Simulation summary

Q: What does r2SCAN+U give for Cl6 K1 Pb1 Pu1 (P42nm, #102)?
A: The average atomic basin volume of potassium from Bader analysis is 21.2 Å^3, the average atomic basin volume of lead from Bader analysis is 25.0 Å^3, the average atomic basin volume of plutonium from Bader analysis is 20.9 Å^3 and the average atomic basin volume of chlorine from Bader analysis is 36.6 Å^3.